Relaxed structures from a DFT study of B substituting for Si at the coincidence interface of tetragonal MoSi2(110) with N-terminated TiN(111)

They can include metastable forms and reference structures, such as a clean host or a free molecule. Learned potentials proposed many of the starting structures, and made any amorphous part.

A periodic cell (BMo26N36Si51Ti27), relaxed in r2SCAN with the first 30 atoms held:
141
Lattice="9.0347 0 0 4.4959 7.8367 0 1.022 0.5919 23.6454" pbc="T T T"
Ti 1.481 0.875 19.153
Ti 4.508 0.895 19.246
Ti 7.517 0.874 19.198
Ti 2.994 3.488 19.2
Ti 5.972 3.499 19.177
Ti 9.009 3.476 19.153
Ti 4.486 6.066 19.177
Ti 10.533 6.091 19.246
Ti 7.482 6.087 19.255
N 4.514 2.606 20.216
N 9.011 5.101 20.225
N 6.029 5.245 20.211
N 12.02 5.245 20.216
N 7.388 7.903 20.225
N 10.524 2.616 20.314
N 10.594 7.89 20.313
N 7.52 2.629 20.369
N 13.536 7.84 20.369
Mo 9.047 1.76 21.849
Si 6.799 3.035 22.034
Si 11.227 3.023 22.005
Si 9.047 4.551 21.963
Si 13.53 7.013 22.034
Si 6.929 8.209 21.963
Si 11.17 8.223 22.036
Mo 4.515 1.828 22.251
Mo 6.718 5.645 22.257
Mo 11.346 5.633 22.251
Si 4.536 4.381 22.397
Si 8.975 6.952 22.472
Si 6.921 0.529 0.728
Si 9.11 1.797 0.67
Si 2.366 0.54 0.779
Si 4.627 1.808 0.779
Mo 2.35 3.115 0.829
Mo 6.887 3.11 0.754
Si 4.641 4.441 0.83
Si 9.16 4.409 0.779
Si 11.384 5.74 0.779
Mo 4.604 7.052 0.755
Mo 9.151 7.053 0.823
Si 6.848 5.72 0.871
Mo 8.028 1.17 3.036
Si 5.786 2.481 3.033
Si 8.007 3.764 3.039
Si 12.545 6.41 3.033
Si 5.728 7.698 3.04
Mo 3.511 1.164 3.058
Si 10.285 2.477 3.055
Si 3.474 3.766 3.054
Mo 5.754 5.086 3.058
Mo 10.271 5.092 3.058
Si 8.034 6.407 3.066
Si 10.266 7.699 3.06
Si 2.397 0.53 5.324
Si 6.926 0.532 5.315
Si 4.631 1.82 5.317
Si 9.147 1.818 5.328
Mo 2.376 3.13 5.317
Mo 6.898 3.131 5.316
Si 4.643 4.443 5.325
Si 9.166 4.442 5.324
Si 6.879 5.738 5.314
Si 11.397 5.738 5.317
Mo 4.627 7.052 5.316
Mo 9.151 7.054 5.317
Mo 3.517 1.18 7.577
Mo 8.056 1.187 7.6
Si 5.786 2.491 7.59
Si 10.289 2.48 7.627
Si 3.485 3.772 7.598
Si 8.03 3.792 7.617
Mo 5.771 5.096 7.569
Mo 10.287 5.09 7.578
Si 8.037 6.408 7.551
Si 12.553 6.405 7.59
Si 5.764 7.705 7.617
Si 10.293 7.715 7.604
Mo 2.396 3.141 9.849
Mo 6.854 3.188 9.835
Si 4.638 4.44 9.774
Si 6.94 5.773 9.811
Mo 4.656 6.985 9.835
Mo 9.255 7.114 9.776
Si 2.521 0.446 9.887
Si 6.938 0.539 9.879
Si 4.64 1.828 9.853
Si 9.155 4.591 9.889
Si 11.408 5.742 9.854
Si 9.085 1.783 9.97
B 9.961 7.523 11.788
Mo 1.389 0.885 12.046
Mo 8.975 3.388 12.047
Si 3.044 3.516 12.158
Si 6.027 3.493 12.151
Si 4.508 6.115 12.151
N 4.513 2.807 12.986
N 5.841 5.136 13.022
N 12.195 5.143 12.986
N 10.453 7.807 13.033
N 7.332 2.683 13.117
N 10.708 2.722 13.087
N 9.01 5.138 13.143
N 13.49 7.649 13.117
N 7.42 7.884 13.145
Ti 8.983 1.722 14.131
Ti 8.849 6.876 14.07
Ti 3.019 1.693 14.336
Ti 5.988 1.69 14.284
Ti 7.53 4.385 14.321
Ti 10.485 4.399 14.337
Ti 6.031 6.975 14.321
Ti 11.96 6.978 14.284
Ti 4.485 4.35 14.472
N 7.503 0.866 15.445
N 4.496 0.849 15.483
N 1.465 0.876 15.477
N 2.984 3.481 15.536
N 5.995 3.47 15.533
N 9.004 3.46 15.477
N 4.473 6.097 15.533
N 7.505 6.1 15.515
N 10.488 6.103 15.483
Ti 7.488 2.577 16.693
Ti 10.523 2.615 16.693
Ti 6.011 5.234 16.715
Ti 9.01 5.268 16.712
Ti 7.533 7.82 16.712
Ti 10.461 7.813 16.689
Ti 13.474 7.838 16.693
Ti 4.485 2.638 16.759
Ti 12.033 5.204 16.759
N 2.984 1.735 17.933
N 6.018 1.728 17.939
N 9.002 1.734 17.938
N 7.514 4.345 17.921
N 10.504 4.351 17.933
N 5.988 6.981 17.921
N 12.007 6.986 17.938
N 4.497 4.358 17.976
N 9.003 6.967 17.978

A periodic cell (BMo26N36Si51Ti27), relaxed in r2SCAN with the first 30 atoms held:
141
Lattice="9.0347 0 0 4.4959 7.8367 0 1.022 0.5919 23.6454" pbc="T T T"
Ti 1.481 0.875 19.153
Ti 4.508 0.895 19.246
Ti 7.517 0.874 19.198
Ti 2.994 3.488 19.2
Ti 5.972 3.499 19.177
Ti 9.009 3.476 19.153
Ti 4.486 6.066 19.177
Ti 10.533 6.091 19.246
Ti 7.482 6.087 19.255
N 4.514 2.606 20.216
N 9.011 5.101 20.225
N 6.029 5.245 20.211
N 12.02 5.245 20.216
N 7.388 7.903 20.225
N 10.524 2.616 20.314
N 10.594 7.89 20.313
N 7.52 2.629 20.369
N 13.536 7.84 20.369
Mo 9.047 1.76 21.849
Si 6.799 3.035 22.034
Si 11.227 3.023 22.005
Si 9.047 4.551 21.963
Si 13.53 7.013 22.034
Si 6.929 8.209 21.963
Si 11.17 8.223 22.036
Mo 4.515 1.828 22.251
Mo 6.718 5.645 22.257
Mo 11.346 5.633 22.251
Si 4.536 4.381 22.397
Si 8.975 6.952 22.472
Si 6.911 0.523 0.732
Si 9.1 1.792 0.67
Si 2.356 0.535 0.78
Si 4.617 1.802 0.783
Mo 2.34 3.109 0.829
Mo 6.876 3.104 0.756
Si 4.631 4.436 0.833
Si 9.15 4.404 0.78
Si 11.374 5.734 0.783
Mo 4.593 7.046 0.757
Mo 9.141 7.048 0.825
Si 6.837 5.714 0.872
Mo 8.009 1.16 3.04
Si 5.767 2.47 3.035
Si 7.988 3.752 3.046
Si 12.526 6.399 3.035
Si 5.708 7.688 3.046
Mo 3.491 1.153 3.062
Si 10.266 2.467 3.058
Si 3.453 3.754 3.062
Mo 5.733 5.074 3.061
Mo 10.251 5.081 3.062
Si 8.014 6.395 3.065
Si 10.247 7.689 3.066
Si 2.368 0.516 5.326
Si 6.905 0.52 5.319
Si 4.604 1.805 5.322
Si 9.123 1.806 5.342
Mo 2.349 3.114 5.327
Mo 6.872 3.115 5.321
Si 4.61 4.424 5.331
Si 9.139 4.424 5.326
Si 6.846 5.719 5.316
Si 11.37 5.722 5.322
Mo 4.6 7.038 5.321
Mo 9.123 7.038 5.32
Si 7.99 6.382 7.545
Mo 3.473 1.173 7.586
Mo 8.022 1.168 7.616
Si 5.744 2.47 7.608
Si 3.441 3.747 7.621
Si 7.991 3.764 7.612
Mo 5.718 5.066 7.567
Mo 10.259 5.056 7.587
Si 12.514 6.38 7.609
Si 5.72 7.686 7.612
Si 10.266 7.7 7.565
Si 10.269 2.469 7.697
Mo 9.141 7.049 9.685
Mo 6.82 3.175 9.832
Si 4.588 4.412 9.799
Si 6.874 5.736 9.776
Mo 4.626 6.963 9.833
Si 2.454 0.409 9.859
Si 6.861 0.495 9.877
Si 4.605 1.778 9.862
Si 9.088 4.553 9.859
Si 11.347 5.737 9.862
Mo 2.347 3.113 9.998
Si 8.983 1.725 10.057
Mo 1.426 0.963 12.022
Mo 9.06 3.385 12.023
Si 9.115 7.033 12.105
Si 6.082 3.54 12.153
Si 4.576 6.14 12.153
N 2.051 2.942 12.35
B 3.322 3.677 12.501
N 4.548 2.89 12.949
N 12.284 5.132 12.949
N 5.914 5.179 13.019
N 7.372 2.724 13.137
N 9.047 5.371 13.057
N 13.545 7.664 13.138
N 7.641 7.801 13.057
N 10.402 7.777 13.185
Ti 6.023 1.657 14.236
Ti 8.974 1.718 14.202
Ti 3.015 1.752 14.163
Ti 10.534 4.367 14.163
Ti 11.949 7.024 14.237
Ti 7.627 4.441 14.268
Ti 6.128 7.032 14.267
Ti 4.552 4.389 14.501
Ti 8.994 6.96 14.512
N 7.497 0.863 15.448
N 1.506 0.88 15.467
N 4.497 0.916 15.512
N 3.001 3.491 15.464
N 6.025 3.5 15.532
N 9.027 3.494 15.467
N 4.513 6.109 15.532
N 10.547 6.07 15.513
N 7.491 6.092 15.564
Ti 10.547 2.628 16.618
Ti 4.485 2.603 16.729
Ti 7.49 2.604 16.672
Ti 9.026 5.228 16.739
Ti 12.003 5.221 16.73
Ti 6.055 5.261 16.738
Ti 13.499 7.828 16.672
Ti 7.506 7.853 16.739
Ti 10.512 7.842 16.77
N 6.026 1.744 17.944
N 9.013 1.741 17.924
N 2.982 1.76 17.933
N 7.519 4.341 17.933
N 10.525 4.336 17.932
N 5.986 6.988 17.933
N 12.026 6.985 17.944
N 4.496 4.358 17.959
N 9.012 6.973 17.981

A periodic cell (BMo26N36Si51Ti27), relaxed in r2SCAN with the first 30 atoms held:
141
Lattice="9.0347 0 0 4.4959 7.8367 0 1.022 0.5919 23.6454" pbc="T T T"
Ti 1.481 0.875 19.153
Ti 4.508 0.895 19.246
Ti 7.517 0.874 19.198
Ti 2.994 3.488 19.2
Ti 5.972 3.499 19.177
Ti 9.009 3.476 19.153
Ti 4.486 6.066 19.177
Ti 10.533 6.091 19.246
Ti 7.482 6.087 19.255
N 4.514 2.606 20.216
N 9.011 5.101 20.225
N 6.029 5.245 20.211
N 12.02 5.245 20.216
N 7.388 7.903 20.225
N 10.524 2.616 20.314
N 10.594 7.89 20.313
N 7.52 2.629 20.369
N 13.536 7.84 20.369
Mo 9.047 1.76 21.849
Si 6.799 3.035 22.034
Si 11.227 3.023 22.005
Si 9.047 4.551 21.963
Si 13.53 7.013 22.034
Si 6.929 8.209 21.963
Si 11.17 8.223 22.036
Mo 4.515 1.828 22.251
Mo 6.718 5.645 22.257
Mo 11.346 5.633 22.251
Si 4.536 4.381 22.397
Si 8.975 6.952 22.472
Si 6.903 0.53 0.729
Si 9.095 1.8 0.669
Mo 6.871 3.113 0.75
Mo 4.588 7.055 0.749
Si 2.35 0.542 0.777
Si 4.612 1.81 0.782
Mo 2.333 3.116 0.822
Si 4.626 4.445 0.831
Si 9.144 4.411 0.778
Si 11.37 5.743 0.781
Mo 9.136 7.056 0.821
Si 6.833 5.723 0.871
Mo 7.997 1.174 3.024
Si 5.754 2.487 3.031
Si 10.254 2.481 3.05
Si 7.979 3.77 3.043
Si 12.515 6.412 3.03
Si 5.702 7.703 3.042
Mo 3.481 1.169 3.051
Si 3.447 3.772 3.056
Mo 5.725 5.091 3.052
Mo 10.241 5.096 3.052
Si 8.002 6.41 3.065
Si 10.232 7.701 3.068
Si 2.352 0.532 5.331
Si 6.88 0.538 5.302
Si 4.587 1.829 5.311
Si 9.106 1.827 5.316
Mo 2.332 3.136 5.301
Mo 6.858 3.135 5.298
Si 4.601 4.45 5.343
Si 9.117 4.45 5.331
Si 6.842 5.747 5.322
Si 11.353 5.742 5.312
Mo 4.582 7.063 5.296
Mo 9.102 7.059 5.315
Mo 5.687 5.087 7.522
Mo 3.46 1.187 7.58
Mo 7.997 1.197 7.556
Si 5.727 2.497 7.586
Si 10.228 2.49 7.604
Si 3.438 3.786 7.599
Si 7.948 3.821 7.628
Mo 10.233 5.107 7.577
Si 12.49 6.415 7.579
Si 5.7 7.67 7.613
Si 10.236 7.728 7.557
Si 7.957 6.401 7.665
Si 2.378 0.369 9.766
Si 6.873 0.567 9.806
Si 4.589 1.87 9.837
Mo 6.822 3.132 9.816
Mo 2.338 3.16 9.824
Si 4.638 4.481 9.758
Si 8.97 4.62 9.81
Si 11.379 5.734 9.832
Mo 4.524 7.051 9.811
Mo 9.18 7.142 9.805
Si 9.054 1.827 9.892
B 7.941 7.766 11.582
Mo 1.313 0.912 11.909
Mo 8.96 3.351 11.958
Si 9.814 6.59 12.003
Si 3.036 3.514 12.127
Si 6.034 3.497 12.138
Si 4.51 6.137 12.124
N 4.52 2.81 12.966
N 12.21 5.147 12.971
N 5.874 5.161 13.002
N 9.178 5.288 13.038
N 7.546 7.86 12.954
N 7.332 2.691 13.116
N 10.717 2.725 13.067
N 13.508 7.646 13.128
N 10.49 7.695 13.181
Ti 9.013 1.753 14.099
Ti 6.022 1.636 14.232
Ti 7.606 4.425 14.241
Ti 3.039 1.719 14.33
Ti 6.087 6.996 14.267
Ti 12.016 6.989 14.312
Ti 4.525 4.359 14.448
Ti 10.529 4.382 14.36
Ti 8.99 6.95 14.419
N 1.492 0.879 15.447
N 7.527 0.87 15.446
N 4.525 0.88 15.503
N 3.013 3.474 15.52
N 6.024 3.483 15.508
N 9.026 3.475 15.457
N 4.523 6.094 15.525
N 7.499 6.087 15.532
N 10.54 6.088 15.536
Ti 4.502 2.605 16.737
Ti 7.511 2.598 16.666
Ti 10.538 2.607 16.667
Ti 6.04 5.242 16.717
Ti 9.015 5.246 16.737
Ti 7.534 7.827 16.72
Ti 10.479 7.82 16.733
Ti 13.525 7.836 16.68
Ti 12.034 5.209 16.756
N 2.993 1.74 17.933
N 6.035 1.737 17.94
N 9.012 1.737 17.931
N 7.521 4.337 17.924
N 10.519 4.343 17.935
N 5.996 6.979 17.926
N 12.029 6.987 17.941
N 4.506 4.354 17.961
N 9.01 6.966 17.992

A periodic cell (BMo26N36Si51Ti27), relaxed in r2SCAN with the first 30 atoms held:
141
Lattice="9.0347 0 0 4.4959 7.8367 0 1.022 0.5919 23.6454" pbc="T T T"
Ti 1.481 0.875 19.153
Ti 4.508 0.895 19.246
Ti 7.517 0.874 19.198
Ti 2.994 3.488 19.2
Ti 5.972 3.499 19.177
Ti 9.009 3.476 19.153
Ti 4.486 6.066 19.177
Ti 10.533 6.091 19.246
Ti 7.482 6.087 19.255
N 4.514 2.606 20.216
N 9.011 5.101 20.225
N 6.029 5.245 20.211
N 12.02 5.245 20.216
N 7.388 7.903 20.225
N 10.524 2.616 20.314
N 10.594 7.89 20.313
N 7.52 2.629 20.369
N 13.536 7.84 20.369
Mo 9.047 1.76 21.849
Si 6.799 3.035 22.034
Si 11.227 3.023 22.005
Si 9.047 4.551 21.963
Si 13.53 7.013 22.034
Si 6.929 8.209 21.963
Si 11.17 8.223 22.036
Mo 4.515 1.828 22.251
Mo 6.718 5.645 22.257
Mo 11.346 5.633 22.251
Si 4.536 4.381 22.397
Si 8.975 6.952 22.472
Si 6.917 0.544 0.714
Si 9.106 1.811 0.66
Mo 6.883 3.126 0.742
Mo 4.599 7.066 0.742
Si 2.361 0.554 0.771
Si 4.624 1.822 0.771
Mo 2.345 3.128 0.821
Si 9.155 4.421 0.773
Si 4.636 4.456 0.824
Si 11.381 5.755 0.77
Mo 9.148 7.068 0.812
Si 6.843 5.735 0.864
Mo 3.504 1.19 3.04
Mo 8.02 1.197 3.017
Si 5.778 2.508 3.017
Si 10.276 2.504 3.042
Si 3.466 3.793 3.041
Si 7.999 3.791 3.027
Mo 5.744 5.112 3.042
Mo 10.262 5.119 3.041
Si 8.025 6.433 3.049
Si 12.536 6.437 3.015
Si 5.72 7.726 3.023
Si 10.259 7.727 3.044
Si 2.387 0.571 5.296
Si 6.916 0.575 5.288
Si 4.622 1.864 5.294
Si 9.135 1.861 5.308
Mo 2.364 3.169 5.293
Mo 6.888 3.17 5.293
Si 4.627 4.48 5.308
Si 9.153 4.481 5.304
Si 6.864 5.777 5.293
Si 11.384 5.774 5.294
Mo 4.614 7.095 5.288
Mo 9.139 7.094 5.289
Mo 3.503 1.24 7.539
Mo 5.745 5.146 7.532
Mo 10.273 5.133 7.549
Si 8.015 6.453 7.53
Si 10.28 7.769 7.534
Mo 8.035 1.241 7.583
Si 5.768 2.547 7.582
Si 10.279 2.541 7.613
Si 3.475 3.827 7.593
Si 8.006 3.842 7.596
Si 12.529 6.453 7.553
Si 5.749 7.767 7.559
Mo 9.172 7.12 9.668
Si 2.5 0.512 9.797
Si 6.87 0.607 9.831
Si 4.625 1.877 9.83
Mo 6.83 3.258 9.828
Si 4.62 4.558 9.791
Si 6.873 5.829 9.771
Si 11.384 5.824 9.815
Mo 4.625 7.111 9.775
Si 9.083 1.913 9.944
Mo 2.394 3.22 9.856
Si 9.123 4.631 9.874
B 13.286 7.322 11.803
Mo 1.426 0.941 11.921
Mo 9.018 3.407 12.041
Si 9.095 7.055 12.094
Si 3.041 3.584 12.197
Si 6.066 3.561 12.191
N 4.534 2.841 12.957
N 7.614 7.787 13.039
N 7.368 2.659 13.125
N 10.71 2.684 13.115
N 9.023 5.336 13.067
N 13.443 7.762 13.109
N 6.024 5.068 13.184
N 12.027 5.065 13.196
N 10.373 7.749 13.197
Ti 6.047 6.881 14.073
Ti 6.023 1.628 14.244
Ti 8.999 1.78 14.158
Ti 11.925 6.863 14.161
Ti 3.017 1.659 14.325
Ti 7.572 4.385 14.32
Ti 10.474 4.371 14.302
Ti 4.513 4.386 14.42
Ti 8.974 6.893 14.499
N 1.489 0.838 15.432
N 7.502 0.843 15.441
N 4.508 0.871 15.53
N 9.012 3.437 15.517
N 3.004 3.451 15.545
N 5.997 3.452 15.547
N 4.49 6.086 15.492
N 10.54 6.066 15.542
N 7.45 6.082 15.553
Ti 13.513 7.812 16.642
Ti 7.498 2.59 16.713
Ti 10.52 2.599 16.703
Ti 6.025 5.231 16.722
Ti 12.005 5.202 16.747
Ti 7.501 7.82 16.741
Ti 4.507 2.576 16.758
Ti 9.026 5.205 16.77
Ti 10.482 7.826 16.753
N 2.987 1.731 17.938
N 9.008 1.718 17.93
N 7.508 4.333 17.939
N 5.975 6.973 17.925
N 12.029 6.974 17.936
N 6.023 1.727 17.954
N 10.518 4.333 17.953
N 4.493 4.353 17.962
N 9.005 6.955 17.991

A periodic cell (BMo26N36Si51Ti27), relaxed in r2SCAN with the first 30 atoms held:
141
Lattice="9.0347 0 0 4.4959 7.8367 0 1.022 0.5919 23.6454" pbc="T T T"
Ti 1.481 0.875 19.153
Ti 4.508 0.895 19.246
Ti 7.517 0.874 19.198
Ti 2.994 3.488 19.2
Ti 5.972 3.499 19.177
Ti 9.009 3.476 19.153
Ti 4.486 6.066 19.177
Ti 10.533 6.091 19.246
Ti 7.482 6.087 19.255
N 4.514 2.606 20.216
N 9.011 5.101 20.225
N 6.029 5.245 20.211
N 12.02 5.245 20.216
N 7.388 7.903 20.225
N 10.524 2.616 20.314
N 10.594 7.89 20.313
N 7.52 2.629 20.369
N 13.536 7.84 20.369
Mo 9.047 1.76 21.849
Si 6.799 3.035 22.034
Si 11.227 3.023 22.005
Si 9.047 4.551 21.963
Si 13.53 7.013 22.034
Si 6.929 8.209 21.963
Si 11.17 8.223 22.036
Mo 4.515 1.828 22.251
Mo 6.718 5.645 22.257
Mo 11.346 5.633 22.251
Si 4.536 4.381 22.397
Si 8.975 6.952 22.472
Si 6.912 0.524 0.712
Si 9.102 1.792 0.659
Mo 6.878 3.105 0.737
Mo 4.596 7.047 0.737
Si 2.356 0.535 0.767
Si 4.62 1.803 0.771
Mo 2.339 3.108 0.813
Si 4.632 4.437 0.821
Si 9.15 4.403 0.767
Si 11.377 5.736 0.771
Mo 9.144 7.05 0.81
Si 6.84 5.715 0.861
Mo 3.494 1.155 3.033
Mo 8.01 1.16 3.007
Si 5.769 2.47 3.012
Si 10.267 2.466 3.032
Si 3.458 3.756 3.033
Si 7.991 3.754 3.022
Mo 5.736 5.075 3.032
Mo 10.255 5.081 3.033
Si 8.016 6.395 3.044
Si 12.528 6.4 3.012
Si 5.712 7.689 3.022
Si 10.251 7.69 3.045
Si 2.368 0.512 5.3
Si 6.907 0.52 5.3
Si 4.609 1.808 5.284
Si 9.123 1.804 5.292
Mo 2.348 3.113 5.284
Mo 6.872 3.12 5.276
Si 4.617 4.427 5.297
Si 9.137 4.424 5.3
Si 6.852 5.721 5.288
Si 11.376 5.723 5.283
Mo 4.605 7.033 5.276
Mo 9.121 7.036 5.274
Mo 3.49 1.161 7.529
Mo 7.996 1.151 7.524
Mo 5.733 5.073 7.524
Mo 10.258 5.074 7.529
Si 7.987 6.378 7.521
Si 10.253 7.691 7.516
Si 5.755 2.468 7.567
Si 10.258 2.461 7.58
Si 7.997 3.739 7.592
Si 3.469 3.761 7.564
Si 12.519 6.388 7.567
Si 5.702 7.701 7.592
Mo 9.122 7.036 9.674
Si 2.419 0.473 9.755
Si 6.839 0.481 9.766
Si 4.612 1.773 9.819
Mo 6.851 3.132 9.813
Mo 2.425 3.157 9.805
Si 4.606 4.421 9.755
Si 9.129 4.488 9.755
Si 6.874 5.734 9.761
Si 11.347 5.743 9.818
Mo 4.606 7.008 9.813
B 8.467 1.423 10.487
Mo 1.177 1.031 11.835
Mo 8.994 3.132 11.834
Si 3.029 3.508 12.141
Si 6.058 3.501 12.144
Si 4.53 6.138 12.144
Si 9.047 6.993 12.125
N 4.528 2.813 12.975
N 5.873 5.154 13.002
N 12.208 5.153 12.975
N 7.354 2.739 13.142
N 10.729 2.735 13.126
N 9.015 5.344 13.115
N 13.549 7.641 13.143
N 7.601 7.787 13.114
N 10.366 7.757 13.191
Ti 6 1.64 14.23
Ti 9.032 1.751 14.191
Ti 11.924 7.013 14.231
Ti 3.042 1.664 14.282
Ti 7.582 4.447 14.289
Ti 10.471 4.435 14.284
Ti 6.111 6.989 14.288
Ti 4.511 4.366 14.464
Ti 8.989 6.958 14.552
N 7.509 0.869 15.447
N 1.502 0.88 15.465
N 4.515 0.912 15.548
N 2.999 3.49 15.517
N 6.01 3.492 15.524
N 9.024 3.49 15.465
N 4.498 6.1 15.524
N 10.553 6.088 15.549
N 7.478 6.085 15.576
Ti 4.504 2.614 16.748
Ti 7.496 2.608 16.675
Ti 10.546 2.628 16.672
Ti 6.03 5.246 16.744
Ti 9.012 5.236 16.746
Ti 12.022 5.233 16.748
Ti 7.505 7.838 16.746
Ti 13.507 7.83 16.675
Ti 10.502 7.836 16.753
N 6.034 1.744 17.949
N 9.011 1.74 17.925
N 2.987 1.753 17.94
N 7.515 4.337 17.937
N 10.521 4.344 17.94
N 5.981 6.986 17.937
N 12.03 6.992 17.949
N 4.494 4.356 17.966
N 9.012 6.973 18.002

A periodic cell (BMo26N36Si51Ti27), relaxed in r2SCAN with the first 30 atoms held:
141
Lattice="9.0347 0 0 4.4959 7.8367 0 1.022 0.5919 23.6454" pbc="T T T"
Ti 1.481 0.875 19.153
Ti 4.508 0.895 19.246
Ti 7.517 0.874 19.198
Ti 2.994 3.488 19.2
Ti 5.972 3.499 19.177
Ti 9.009 3.476 19.153
Ti 4.486 6.066 19.177
Ti 10.533 6.091 19.246
Ti 7.482 6.087 19.255
N 4.514 2.606 20.216
N 9.011 5.101 20.225
N 6.029 5.245 20.211
N 12.02 5.245 20.216
N 7.388 7.903 20.225
N 10.524 2.616 20.314
N 10.594 7.89 20.313
N 7.52 2.629 20.369
N 13.536 7.84 20.369
Mo 9.047 1.76 21.849
Si 6.799 3.035 22.034
Si 11.227 3.023 22.005
Si 9.047 4.551 21.963
Si 13.53 7.013 22.034
Si 6.929 8.209 21.963
Si 11.17 8.223 22.036
Mo 4.515 1.828 22.251
Mo 6.718 5.645 22.257
Mo 11.346 5.633 22.251
Si 4.536 4.381 22.397
Si 8.975 6.952 22.472
Si 6.924 0.531 0.727
Si 9.114 1.8 0.672
Si 2.368 0.542 0.781
Si 4.631 1.81 0.778
Mo 2.353 3.117 0.827
Mo 6.89 3.113 0.751
Si 4.643 4.443 0.83
Si 9.162 4.41 0.781
Si 11.388 5.743 0.778
Mo 4.608 7.054 0.752
Mo 9.155 7.056 0.82
Si 6.851 5.722 0.871
Mo 8.034 1.174 3.03
Si 5.79 2.484 3.031
Si 8.014 3.768 3.041
Si 12.549 6.413 3.031
Si 5.735 7.703 3.041
Mo 3.517 1.168 3.054
Si 10.289 2.48 3.056
Si 3.482 3.771 3.055
Mo 5.759 5.089 3.056
Mo 10.276 5.096 3.055
Si 8.039 6.41 3.065
Si 10.271 7.703 3.061
Si 2.408 0.535 5.319
Si 6.933 0.537 5.306
Si 4.647 1.828 5.32
Si 9.154 1.823 5.343
Mo 2.389 3.138 5.308
Mo 6.905 3.138 5.308
Si 4.654 4.45 5.331
Si 9.175 4.45 5.319
Si 6.888 5.744 5.317
Si 11.411 5.748 5.32
Mo 4.637 7.055 5.308
Mo 9.163 7.061 5.315
Mo 3.533 1.183 7.575
Mo 8.081 1.202 7.559
Si 5.812 2.474 7.625
Si 10.292 2.483 7.604
Si 3.505 3.784 7.59
Si 8.032 3.799 7.597
Mo 5.786 5.105 7.566
Mo 10.297 5.103 7.575
Si 8.046 6.414 7.57
Si 12.552 6.437 7.625
Si 5.771 7.704 7.597
Si 10.321 7.732 7.582
Si 2.483 0.506 9.803
Si 4.693 1.83 9.841
Mo 2.392 3.139 9.826
Mo 6.854 3.246 9.829
Si 4.621 4.431 9.76
Si 9.188 4.529 9.804
Si 11.436 5.788 9.842
Mo 4.705 6.957 9.829
Mo 9.235 7.103 9.817
Si 9.08 1.78 9.895
Si 6.906 5.754 9.913
B 10.092 7.598 11.749
Si 8.151 6.475 11.904
Mo 1.307 0.931 11.972
Mo 8.971 3.297 11.972
Si 3.032 3.51 12.139
Si 6.016 3.503 12.153
Si 4.511 6.101 12.153
N 4.503 2.803 12.973
N 5.837 5.134 13.038
N 12.186 5.138 12.973
N 8.845 5.257 13.026
N 7.441 7.683 13.026
N 10.498 7.833 13.042
N 7.322 2.697 13.105
N 10.706 2.722 13.085
N 13.498 7.635 13.105
Ti 8.996 1.731 14.121
Ti 3.009 1.652 14.283
Ti 5.997 1.698 14.284
Ti 10.445 4.412 14.284
Ti 8.962 6.943 14.314
Ti 11.971 6.983 14.284
Ti 7.516 4.37 14.362
Ti 6.01 6.971 14.363
Ti 4.473 4.344 14.465
N 7.507 0.868 15.447
N 1.472 0.874 15.463
N 4.494 0.867 15.494
N 2.96 3.468 15.5
N 5.983 3.469 15.53
N 9.004 3.467 15.463
N 4.465 6.089 15.53
N 7.491 6.092 15.548
N 10.502 6.093 15.494
Ti 4.492 2.612 16.742
Ti 7.494 2.592 16.688
Ti 10.512 2.608 16.656
Ti 5.999 5.228 16.73
Ti 12.014 5.224 16.742
Ti 9.01 5.256 16.723
Ti 7.521 7.827 16.723
Ti 10.46 7.811 16.703
Ti 13.492 7.837 16.688
N 2.979 1.74 17.929
N 6.017 1.729 17.938
N 9.004 1.735 17.938
N 7.513 4.34 17.929
N 10.505 4.344 17.929
N 5.983 6.983 17.929
N 12.008 6.984 17.938
N 4.483 4.35 17.965
N 9.003 6.967 17.983
